Computed values

PBEsol ΔSCF on HSE06 geometries gives an Al atom (bonded to 5 O at 1.77 to 2.04 Å; 2.6 Å from the defect's centre; 2.0 Å into the amorphous Al2O3 from the interface) at an O vacancy with added 2 H (charge 0; 0.2 Å into the Si from the interface) in a stack of Si(001)–Al2O3 interface (remark: atoms' shifts narrowly missed their lab check; one small model of the interface; includes a wider rearrangement of the stack; the frozen core made Al's shifts 12% off in test molecules) a core-level Al 2p binding-energy shift (relative to the mean line inside the amorphous Al2O3 without the defect) of -0.14 eV, an initial-state part of the Al 2p shift (relative to the mean line inside the amorphous Al2O3 without the defect) of 0.21 eV and a final-state (screening) part of the Al 2p shift (relative to the mean line inside the amorphous Al2O3 without the defect) of -0.35 eV.

PBEsol ΔSCF on HSE06 geometries predicts that an Al atom (bonded to 2 O at 1.70 to 1.85 Å and 2 As at 2.43 to 2.52 Å; 2.1 Å from the defect's centre; 0.9 Å into the amorphous Al2O3 from the interface) at an O vacancy (charge 0; 1.0 Å into the amorphous Al2O3 from the interface) in a stack of Al2O3 on As-terminated In0.5Ga0.5As(001) (remark: atoms' shifts narrowly missed their lab check; one small model of the interface; the alloy is an ordered stand-in; includes a wider rearrangement of the stack; the frozen core made Al's shifts 12% off in test molecules) has a core-level Al 2p binding-energy shift (relative to the mean line inside the amorphous Al2O3 without the defect) of -1.53 eV, an initial-state part of the Al 2p shift (relative to the mean line inside the amorphous Al2O3 without the defect) of -0.49 eV and a final-state (screening) part of the Al 2p shift (relative to the mean line inside the amorphous Al2O3 without the defect) of -1.04 eV.

HSE06 ΔSCF on r²SCAN geometries predicts that Al on Hf's site next to Ti on Hf's site in HfZrO4 (Pc) (polar orthorhombic phase, Hf and Zr in alternate (001) planes, charge -1, atom: Al with 6 O at 1.89 to 2.15 Å, part of the defect) (remark: such values missed their lab check, which had only other elements) has a core-level Al 2p binding-energy shift (relative to Al on Hf's site at charge -1) of -0.13 eV.

HSE06 ΔSCF on r²SCAN geometries gives a Cu substitutional on Al (CuAl) in B3 AlAs (charge -2, atom: Al with 4 As at 2.41 to 2.48 Å, 4.0 Å from the defect) (remark: such values missed their lab check, which had only other elements; one k-point can split like atoms by about 0.3 eV) a core-level Al 2p binding-energy shift (relative to the perfect crystal) of -0.74 eV.

r²SCAN ΔSCF predicts that an Al atom (bonded to 8 Ti at 2.63 to 2.84 Å and 1 Nb at 2.65 Å; bonded to the added Nb; 0.3 Å into the electrode from the electrode's outer plane) at Nb on Hf's site (2.2 Å into the monoclinic HfO2(001) from the electrode's outer plane) in a stack of monoclinic HfO2(001) between Ti3AlC(001) electrodes (remark: atoms' shifts narrowly missed their lab check; one small model of the interface; the stack's own moments are left out; the frozen core made Al's shifts 12% off in test molecules) has a core-level Al 2p binding-energy shift (relative to the same atom without the defect) of -0.24 eV.

PBEsol ΔSCF on r²SCAN geometries gives the Ge-Hf pair (GeAl–HfAl) in α-Al2O3 (charge -2, atom: Al with 3 O at 1.79 Å, 2.5 Å from the defect) (remark: such values missed their lab check, which had only other elements; less sure, as charge may have moved towards the hole) a core-level Al 2p binding-energy shift (relative to the perfect crystal) of -1.28 eV.

r²SCAN ΔSCF on HSE06 geometries gives an Al atom (bonded to 5 O at 1.80 to 1.92 Å; 2.3 Å from the defect's centre; 2.1 Å into the amorphous Al2O3 from the interface) at an O vacancy with added F (charge +1; 2.1 Å into the amorphous Al2O3 from the interface) in a stack of bilayer of a-Al2O3 on top of a-InGaZn4O7 (remark: atoms' shifts narrowly missed their lab check; one small model of the interface; the frozen core made Al's shifts 12% off in test molecules) a core-level Al 2p binding-energy shift (relative to the same atom without the defect) of 0.56 eV.

r²SCAN ΔSCF on HSE06 geometries predicts that an Al atom (bonded to 4 O at 1.73 to 1.82 Å; 3.0 Å from the defect's centre; 5.4 Å into the amorphous Al2O3 from the interface) at In on Al's site (charge 0; 5.1 Å into the amorphous Al2O3 from the interface) in a stack of bilayer of a-Al2O3 on top of a-InGaZnO4 (remark: atoms' shifts narrowly missed their lab check; one small model of the interface; the frozen core made Al's shifts 12% off in test molecules) has a core-level Al 2p binding-energy shift (relative to the mean line inside the amorphous Al2O3 without the defect) of -0.02 eV.